[r2SCAN] Ba2BiInO6 [Fm-3m], (100) surface: surface energy per unit area = 1.05 J/m2
[r2SCAN] Pb4Li15 [No. 220], (321) facet: surface energy per unit area = 0.61 J/m2
[r²SCAN+rVV10] Mg2CdZnSe4 [I-42m], (103) surface: surface energy per unit area = 0.71 J/m2
[r2SCAN] In6Cu6Sm [No. 71], (112) facet: surface energy per unit area = 1.07 J/m2
[r²SCAN+rVV10] SnPrGe [No. 63], (170) facet: surface energy per unit area = 0.98 J/m2
[r2SCAN] MoAl6Lu17O36 [No. 1], (101) facet (remark: may be polar): surface energy per unit area = 1.74 J/m2
[r²SCAN+rVV10] CsLaZnTe3 [Cmcm], (041) surface: surface energy per unit area = 0.37 J/m2
[r2SCAN] MoSi2-type AlAu2, (110) facet: surface energy per unit area = 0.77 J/m2